r2SCAN+rVV10 predicts that Ge$_2$Al$_2$Te$_5$ (No. 164) (remark: doubtful: it includes the strain energy of another functional's geometry) has a formation energy of -0.24 eV/atom.
rSCAN gives NiRuHfSi$_2$ (No. 119) (remark: doubtful: it includes the strain energy of another functional's geometry) a formation energy of -0.75 eV/atom.